First-principles data

CaWSeO3 (P1)
functional: PET-OMAD-S (machine-learned potential)
remark: doubtful: the cell and its end members may not have kept one structure
ΔH<sub>mix</sub> relative to CaWO<sub>4</sub> (I41/a) and CaWSe<sub>4</sub> (I41/a): 103.4 meV/atom

Li<sub>2</sub>AcBSe<sub>2</sub>S<sub>2</sub> (Fmm2)
functional: r2SCAN+D3(BJ)-ATM
direction-averaged hole mass m<sub>h</sub> (harmonic mean): 0.726 m_0
highest phonon frequency at q = 0 for the cell used in the calculation: 643.1 cm-1
ΔH<sub>mix</sub> relative to Li<sub>2</sub>AcBS<sub>4</sub> (I-42m) and Li<sub>2</sub>AcBSe<sub>4</sub> (I-42m): 1.255 meV/atom